Simulation summary

Formula	Symmetry	Case	Theory	Remark	Result
UFe₄Al	#216	-	DFT-PBEsol	doubtful	mass density 10.32 g/cm³; mean nearest-neighbor separation 2.522 Å; lattice parameter a 6.799 Å; mean bond length between the Fe site and its 6 nearest neighbours 2.404 Å
Ga₂S₂Te	#71	-	DFT-r2SCAN	-	E_f -0.40 eV atom⁻¹
Mo₅CuAl₄	#123	-	DFT-PBEsol	-	density of states N(E) averaged over approximately E_F ± 0.2 eV 0.693 states/eV per atom
silver tetracyanoborate	#215	uniaxial strain ε = -1.6% along [001]	MACE-MPA-0 (machine-learned potential)	-	strain energy E_s 0.144 meV per atom; uniaxial normal stress (compression negative) -0.151 GPa